W3MoSe4Te4 [P-6m2] | RS-DDH | calculated maximum gap around the Fermi energy: 0.903 eV | calculated gap between the highest occupied and lowest unoccupied levels: 0.903 eV
ordered AlP0.8Sb0.2 [I-4, tetragonal] | HSE | calculated maximum gap around the Fermi energy: 2.050 eV | calculated gap between the highest occupied and lowest unoccupied levels: 2.050 eV